Simulation summary

Compound  Space group  Case  Functional  Remark  Result
aqueous-phase scission of the indium–oxygen bond in InF2(H2O)-OIn(OH)2(H2O) (a molecular model for In2O3) by HF  -  3 additional explicit water molecules, 1 M etchant, pathway in which the metal first binds the incoming group  PBE0-D3(BJ)/SMD//B3LYP-D4  this method missed its lab check; includes the metal's uptake of water; the metal may hold too few waters; forms with a further bridge, which can be much lower, were left out  complexation free energy at 25 °C (reactant complex minus separated reactants) -67.7 kJ mol⁻¹; ΔG‡(TS1) vs. separated reactants (In–F formation, 25 °C) -27.0 kJ mol⁻¹
W  Im-3m  ordered alloy with La on 1 of 16 W sites, neutral W15La cell of symmetry Pm-3m, in tension along [100], other stresses relaxed  DFT-PBEsol  -  tensile Cauchy stress σ at a strain of 1% 3.81 GPa; tensile Cauchy stress σ at a strain of 2.5% 9.00 GPa; tensile Cauchy stress σ at a strain of 5% 16.1 GPa; tensile Cauchy stress σ at a strain of 7.5% 21.4 GPa; tensile Cauchy stress σ at a strain of 8.8% 23.2 GPa; tensile Cauchy stress σ at a strain of 10% 24.2 GPa
diamond cubic Si  -  defect pair of a substitutional Au atom and the Na interstitial, charge +1, spin 1/2, about Cs symmetry, nucleus: Si with 4 Si at 2.35 to 2.44 Å and 1 Na at 2.79 Å, 4.55 Å from the atom with the most spin, mean of 2 alike  hybrid DFT (HSE06)  the ground state is unsure  Voronoi spin population of the atom 0.021 electrons; integrated s spin density inside the atomic PAW sphere 0.001 electrons; Np↑ − Np↓ in the atom's PAW sphere 0.009 electrons; d-projected spin magnetization within the atom's PAW sphere 0.001 electrons
elementary step SiCl4* → SiCl3* + Cl* on the Ni/Si-terminated NiSi(111) surface precovered by 1.3 iPr-amd nm⁻²  -  1.54 nm² cell, iPr-amd: N,N'-diisopropylacetamidinate  harmonic transition-state theory on optB88-vdW//rev-vdW-DF2  the same calculation in rev-vdW-DF2 missed its lab check on clean surfaces' barriers; DFT didn't follow the whole path; may be too fast, as any rise to the separated fragments isn't counted  lg(k_fwd/s⁻¹) at 200 °C 6.8; lg(k_fwd/s⁻¹) at 300 °C 7.7; lg(k_fwd/s⁻¹) at 400 °C 8.3; log10 of the reactive sticking coefficient at 300 °C, neglecting site blocking by the layer -2.7
OH-terminated amorphous HfO2 (6.7 OH nm⁻²)  -  C atom (in a molecule with no bond to the surface; bonded to 3 H and C; one of 2 alike) of intact adsorbed Ru(EtCp)2, surface coverage 0.84 nm⁻²  r²SCAN ΔSCF on r²SCAN+rVV10 geometries  its lab check passed, but had no case like this; one small patch, and a learned potential made the glass  C 1s binding energy (referenced to the vacuum level of the adsorbate-free surface, calibrated to one measured line) 289.15 eV
amorphous In-Ga-Zn oxide (In:Ga:Zn = 3:1:1)  -  In atom (bonded to 5 O; 3.67 Å from the defect) at an O vacancy holding one H (charge +1; as H on metal; the missing O was bonded to 1 In and 2 Ga; nearest metals Ga at 1.9 Å, Ga at 2.2 Å, In at 2.8 Å, In at 3.4 Å and In at 3.5 Å)  DFT (r2SCAN)  not checked against measurements; a learned potential made the glass; without the cell's charged background, about 0.2 eV higher per unit of positive charge; with the core hole its sign may differ  initial-state contribution to the In 1s binding energy shift from the average over In atoms in the defect-free film -0.47 eV; initial-state In 1s core-level binding energy shift relative to the same atom in the defect-free structure -0.09 eV
SiH(NMe2)3 adsorbed on fluorinated rutile TiO2(110), with 5.2 terminal F and 5.2 bridging F per nm²  -  undissociated, 0.87 molecules/nm²  r²SCAN+rVV10  the gap nearly closes, so it's sensitive to the cell and method; the surface is metastable, as it has a lower form; at best metastable, as a reacted form is lower in r2SCAN+rVV10  shortest nonbonded H···Ti distance between adsorbate H and surface Ti 3.30 Å; largest change in Si–N bond distance upon adsorption 0.021 Å
amorphous Al2O3 on β-Ga2O3(-201)  -  O vacancy with added H (charge +3; 1.6 Å into the amorphous Al2O3 from the interface; nearest its centre are H at 0.0 Å, O at 1.0 Å and O at 1.7 Å) in a stack  PBEsol on HSE06 geometries  atoms' shifts narrowly missed their lab check; one small model of the interface; the glass has partly ordered; includes a wider rearrangement of the stack; atoms move off their sites; the passivant doesn't stay bonded at the defect  initial-state ΔBE(O 1s) due to the defect (single atom, lower ΔBE of 2 site types 2.9 Å from defect center) 0.28 eV; defect-induced O 1s BE shift without final-state effects (one atom 2.9 Å from the defect center, higher signed value of the 2 site types there) 0.85 eV; initial-state contribution to the defect-induced O 1s binding-energy shift of an atom 3.0 Å from the defect's center 0.25 eV; initial-state contribution to the defect-induced Al 2p binding-energy shift of an atom 3.1 Å from the defect's center 0.21 eV; initial-state contribution to the defect-induced Al 2p binding-energy shift of an atom 3.3 Å from the defect's center 0.88 eV; initial-state contribution to the defect-induced O 1s binding-energy shift of an atom 3.3 Å from the defect's center 0.61 eV
diffusion of the Al vacancy along the coincidence interface of IrAl(110) with O-terminated α-quartz SiO2(0001)  -  10:6 lattice match, 0° rotation, strains of 1.4% and -0.6% in SiO2  RPBE  the same calculation in r2SCAN missed its lab check; an idealized interface  barrier height for diffusive migration along [001] 2.42 eV; barrier height for diffusive migration along [1-10] 1.93 eV; lowest activation energy for migration along the boundary minus that in the bulk -0.29 eV; migration barrier in the easiest direction minus the bulk's, plus the segregation energy 1.14 eV
substitutional F at the O site in amorphous InGaZnO4  -  -  DFT (r2SCAN)  a learned potential made the glass; not checked against measurements; some of the neutral vacancies are shallow in r2SCAN, and may ionise in a larger cell  standard deviation over sites of the Fermi level, counted upwards from the conduction band minimum, at which the ion takes two electrons and parts into a neutral O vacancy and a distant ion (charge +1) 0.21 eV
amorphous In-Zn oxide (In:Zn = 2:1)  -  O atom (bonded to 3 In and 1 Zn; 2.60 Å from the defect) at an O vacancy (charge +2; the missing O was bonded to 4 In and 1 Zn; nearest metals Zn at 2.3 Å, In at 2.4 Å, In at 2.4 Å, In at 2.5 Å and In at 2.8 Å)  HSE06 on r²SCAN geometries  such values missed their lab check; a learned potential made the glass; includes a lasting rearrangement of the glass  ¹⁷O quadrupole coupling C_Q (eQV_zz/h) -1.24 MHz
SH,H-co-terminated Ge(100)-(2×1), one SH and one H per dimer, with same-side placement of every SH in the row  -  etch step (*Ge)2(*GeH)Ge(SH) + H2O(g) → (*Ge)2(*GeH)Ge(OH) + H2S(g) (H2O replacing SH), site Ge with starting Ge–S and Ge–Ge distances of 2.26 and 2.45, 2.46, 2.50 Å, cell 1.28 nm²  ωB97M-V//r²SCAN+rVV10  r2SCAN+rVV10 missed its lab check on barriers  activation barrier relative to the adsorbed state 1.31 eV; transition-state energy relative to the separated reactants 0.90 eV; backward barrier from the adsorbed product state 0.66 eV
4H-SiC  P6_3mc, hexagonal  As interstitial, 4H, charge state 0, 1 unpaired electron(s)  HSE06 (partly with r²SCAN force constants) + T-matrix  not checked against measurements; leaves out scattering by the defect's spin or reorientation; from a small supercell, whose images affect the defect strongly  ν_res, lowest resonant scattering frequency of phonons, sharp or broad, from phase shifts 4.7 THz
bare Co(0001) slab  -  F atom (bonded to C; one of 3 alike) of intact adsorbed CF3COOH, surface coverage 1.19 nm⁻²  RPBE ΔSCF on r²SCAN+rVV10 geometries  its lab check passed, but had no case like this  F 1s BE (vs. EF, one-point calibration to experiment) 687.51 eV
an antiparallel bilayer of CdI2-type ZnBr2 on ZrSe2 in AbC CbA stacking  -  sites lettered from the bottom, anions in capitals, strained to a common lattice  rev-vdW-DF2  not checked against measurements  dipole potential step (upper vacuum relative to lower vacuum) 128.5 mV
GaN(0001) (0.75 ML NH2 and 0.25 ML NH3 filling the Ga top sites) + 1.0 HF adsorbed per nm²  -  1.05 nm² slab cell  r²SCAN+rVV10  the polar slab has an unscreened field  mean Bader charge of lifted surface N bonded to 1 H from the added atoms, before modification -1.30 e; mean Bader charge after the modification, lifted surface N bonded to 1 H of the added atoms -1.11 e
O_i point defect near the interface of a-HfO2 on a-Al2O3  -  z = 5.1 Å into a-Al2O3 (z = 0 at interface 2), nearest bonded atoms 2 O at q = +2 and 3 Al at q = -2  HISS  one site in one model; a metastable level in HSE06; the glass itself may hold the carrier; includes a wider rearrangement of the stack; the defect moves or rebonds away from this site; not converged with the cell's size; the same calculation in HSE06 missed its lab check  Fermi level above the amorphous HfO2 VBM at which charge states -1 and -2 have equal formation energy 0.83 eV
an N vacancy with added 2 H near the interface of Si3N4 on the polar faces of GaN  -  1.4 Å into the GaN from interface 1, the Ga face, (0001), of GaN against Si3N4  HISS  one site in one model; a lower state of another sort isn't counted; not checked against measurements  E_bind(2 H) referenced to free atoms, positive for binding, q = -1 for both initial and final states 3.76 eV; binding energy of 2 H atoms with respect to free atoms, positive for bound, Fermi level at the GaN conduction-band edge 3.76 eV
Si dangling bond (backed by one Ge, one O and one Si) near the interface of HfO2/SiO2 on Si0.5Ge0.5(001) strained to Si  -  0.4 Å into the Si0.5Ge0.5 from interface 4, the lower (001) face of Si0.5Ge0.5 against SiO2, total charge +1, reaction: Si-H → bare Si + H in a nearby bond  r²SCAN + transition-state theory with a kT/h prefactor  one path at one site in one model; the same calculation in HSE06 missed its lab check  log10(k_rev/s⁻¹) with zero-point energy correction at 125 °C 2.5; log10(k_rev/s⁻¹) with zero-point energy correction at 400 °C 7.0
the reaction C2H4* → 2 CH2* on Al/Cu-terminated θ-CuAl2(101)  -  -  rev-vdW-DF2  not checked against measurements  reaction energy E_rxn, non-interacting separate adsorbates 0.33 eV
gaseous Se(NH2)(NHtBu)  -  name: amido(tert-butylamido)selenium  ωB97M-V without VV10//ωB97X-D3(BJ)  -  total dipole moment 2.06 D
near-interface Ge vacancy in GeO2/Ge(001)  -  8.4 Å into the Ge from interface 2, Ge coordination 4  TASK  one site in one model; not converged with the cell's size; the same calculation in HSE06 missed its lab check  effective electron correlation energy, U_eff, of the defect in charge state 0 0.38 eV; effective electron correlation energy, U_eff, of the defect in charge state -1 0.20 eV; effective electron correlation energy, U_eff, of the defect in charge state -2 0.41 eV; effective electron correlation energy, U_eff, of the defect in charge state -3 0.32 eV
EtOH adsorbed on TiN(111), with a full layer of F in the places of the next N  -  undissociated, 1.08 molecules/nm²  r²SCAN+rVV10  an idealized termination  E_def(surface) 0.02 eV; adsorbate deformation energy 0.00 eV; adsorbate-surface interaction energy relative to the deformed fragments -0.31 eV; ΔEc,nl on adsorption (nonlocal dispersion term) -0.20 eV
Ce-doped antipolar orthorhombic Pbca HfO2 with 12.5% of the cation sites occupied by Ce  -  lattice-matched to the polar phase's (111) plane under +2% biaxial strain, own minimum-energy orientation, cation disorder from a single Hf28Ce4O64 SQS  DFT-PBEsol  not checked against measurements  short lattice constant of the pseudocubic cell 5.108 Å; middle pseudocubic lattice parameter 5.139 Å; maximum pseudocubic lattice parameter 5.297 Å
zinc blende AlN with C on 4.17% of the anion sites and O on 4.17% of the anion sites  -  Al48C2N44O2 supercell, cell shape and volume relaxed to zero stress  DFT (r2SCAN)  not checked against measurements  lattice constant a 4.379 Å
pair of neutral Os and Hg atoms in vacuum  -  lowest-lying state found, unrestricted orbitals  scalar-relativistic r²SCAN  -  mean-square total spin ⟨S²⟩ at a distance of 1.6 Å 2.09; mean-square total spin ⟨S²⟩ at a distance of 1.8 Å 2.04; mean-square total spin ⟨S²⟩ at a distance of 2 Å 6.04; mean-square total spin ⟨S²⟩ at a distance of 2.2 Å 6.04; mean-square total spin ⟨S²⟩ at a distance of 2.4 Å 6.04; mean-square total spin ⟨S²⟩ at a distance of 2.6 Å 6.03
Co segregated to the coincidence interface between Mo(110) and Si-terminated 3C-SiC(111)  -  solute replacing Mo, d = 3.2 Å from the interface plane, solute density 1/0.84 nm⁻², coincidence cell 6:5, twist 19.5°, ε(SiC) = 2.3%, 0.2%  DFT (r2SCAN)  not checked against measurements; an idealized interface, with no sites tried inside the SiC  solute binding energy relative to a substitutional site in bulk Mo, negative if bound -0.39 eV
ordered AlSb0.125As0.875  F-43m, cubic  Pd-for-Al substitution, ordered alloy, 16e site, first shell of 3 As and 1 Sb atoms, mean neighbour distance 2.49 Å  DFT (r2SCAN)  the spin is unsure; a lower state may be missing  no. of unpaired e⁻ (charge 0) 1; Pd site-projected magnetic moment inside the PAW augmentation sphere, defect charge 0 0.27 μ_B
bare (010)-oriented β-Ga2O3 surface  -  Si atom (in Cl2Si; bonded to 2 Cl, and to 2 O of the surface) of reacted SiCl4 (split into Cl2Si (on O) and 2 × Cl (on Ga)), surface coverage 0.73 nm⁻²  r²SCAN ΔSCF on r²SCAN+rVV10 geometries  not checked against measurements; the surface is metastable, as it has a lower form; other products may be lower  Si 2p3/2 CLS relative to Si coordinated to 4 Cl in an isolated SiCl4 molecule -1.48 eV; Si 2p3/2 initial-state shift vs. Si bound to 4 Cl in SiCl4(g) -0.57 eV; screening term in ΔEB(Si 2p3/2) relative to Si bound to 4 Cl in SiCl4(g) -0.91 eV
Al(C2H5)2Br* on Al-terminated D0₂₃ (tI16) ZrAl3(110)  -  -  rev-vdW-DF2  this method missed its lab check; some starts fell apart, so it may be short-lived  adsorption energy E_ads (negative = bound) -1.70 eV; formation energy referenced to solid Al and gas-phase HBr, CH4 and H2 0.03 eV
reaction Al(CH3)3* → Al(CH3)2* + CH3* on Al-terminated γ-TiAl(110) precovered with 6.6 I per nm²  -  slab cell with a surface area of 1.37 nm²  harmonic transition-state theory on rev-vdW-DF2  this method missed its lab check on clean surfaces' barriers; the saddle has no imaginary mode on a rigid slab; the surface itself rearranges; the layer rearranges into a higher form than its reference, and a lower one may exist; may include a further rebuilding of the surface; getting through the layer probably has a higher barrier; may be too fast, as any rise to the separated fragments isn't counted  log10 of the reactive sticking coefficient at 300 °C, neglecting site blocking by the layer -18.5
NiSi2  Fm-3m, cubic  vacancy-mediated Pd diffusion, substitutional on the Si site, paired with V_Si  DFT (r2SCAN)  not checked against measurements; a lower, disordered structure isn't counted; activation energies built on it missed their lab check  barrier to long-range 3D migration 1.78 eV; maximum saddle-point energy of the dopant-moving jumps, with the lowest dopant–vacancy pair as zero 1.78 eV